First-principles data

PBEsol+SOC predicts that B4Al2PSb5 in P3m1 has a density of states within about 0.4 eV of the Fermi level of 0.133 states/eV per atom.